DFT results

Within r2SCAN+rVV10, HfO2 (monoclinic, P21/c) (clamped to the polar phase's (001) plane at +2% biaxial strain, in its own lowest orientation) is found to have a Born effective charge Z* of Hf (average) of 5.14 e and a Born effective charge Z* of O (average) of -2.57 e.